Calculated properties

tetragonal ZrTaAu8 (P4/m, #83)
functional: MACE-MPA-0 (machine-learned potential)
elastic constant C44: 43.20 GPa
ν (Hill average): 0.399
longitudinal acoustic velocity (polycrystalline average): 3.431 km/s
polycrystalline transverse sound velocity: 1.410 km/s
Debye temperature derived from elastic moduli: 181.4 K